Task: estimate the r2SCAN + SOC result for L1₂-ordered AgPt₃ (after r2SCAN structural relaxation).
Answer: mean Fermi velocity vF 4.67 ×10⁵ m/s

Q: What does HSE06 give for cubic Ni₂Mo₃N (space group No. 213) (after r2SCAN structural relaxation)?
A: The mean Fermi velocity vF is 2.54 ×10⁵ m/s.

Task: estimate the r2SCAN + SOC result for LiGe (space group I41/amd) (r2SCAN structure).
Answer: mean Fermi velocity vF 8.68 ×10⁵ m/s

Q: What does LAK give for tetragonal Au₂CaSi₂ (space group No. 139) (after r2SCAN structural relaxation)?
A: The mean Fermi velocity vF is 10.0 ×10⁵ m/s.

Task: estimate the r2SCAN + SOC result for K2Hg7 (space group P-3m1) (r2SCAN structure).
Answer: mean Fermi velocity vF 7.36 ×10⁵ m/s

Q: What does LAK give for orthorhombic RhSb (space group No. 62) (r2SCAN-relaxed structure, b < a < c)?
A: The mean Fermi velocity vF is 5.67 ×10⁵ m/s.

Task: estimate the HSE06 result for cubic Cd₂AuAg (space group No. 225) (after r2SCAN structural relaxation) (remark: the lattice has imaginary phonons at 295 K in one or more functionals).
Answer: mean Fermi velocity vF 16.8 ×10⁵ m/s

Task: estimate the LAK result for CaSn (space group Cmcm) (r2SCAN structure, axes c < a < b).
Answer: mean Fermi velocity vF 5.29 ×10⁵ m/s